Relaxed structures from a DFT study of the gas-phase abstraction Ru(CH2CHCHCH2)(PhEt) + O → Ru(cyclo[C(CH2CH2)CHCHCHCHCH])(CH2CHCHCH2) + OH; PhEt: ethylbenzene

They can include metastable forms and fragments. Learned potentials proposed many of the starting structures.

The reactants' complex (12 C, 16 H, 1 O and 1 Ru atoms, triplet), relaxed in ωB97X-D3(BJ):
30
pbc="F F F"
Ru 1.356 0.737 0.689
C 0.784 2.171 2.083
H 0.562 1.839 3.102
H 1.465 3.031 2.041
C -0.287 2.052 1.121
H -1.269 1.667 1.41
C -0.006 2.227 -0.252
H -0.763 1.915 -0.977
C 1.346 2.421 -0.66
H 1.577 2.313 -1.724
H 1.975 3.151 -0.136
C -1.252 -1.573 1.992
H -1.722 -0.578 1.943
H -0.192 -1.43 2.258
H -1.736 -2.136 2.805
C -1.397 -2.31 0.656
H -2.463 -2.442 0.414
H -0.969 -3.322 0.751
C -0.711 -1.6 -0.491
C 0.696 -1.601 -0.578
H 1.282 -2.149 0.164
C 1.353 -0.945 -1.627
H 2.445 -0.979 -1.685
C 0.608 -0.296 -2.621
H 1.118 0.203 -3.45
C -0.782 -0.3 -2.549
H -1.371 0.199 -3.325
C -1.435 -0.94 -1.488
H -2.529 -0.937 -1.443
O 2.317 -0.388 1.576
